First-principles data

TeSe2, Cl atom occupying a Se lattice site (Cl_Se) in a sheet, 1 of 24 replaced / r2SCAN meta-GGA (remark: doubtful) / work function Φ: 4.70 eV
CuTiHf (space group P4/nmm), (001) surface, 10.6 Å thick layer / optB88-vdW / work function Φ: 4.21 eV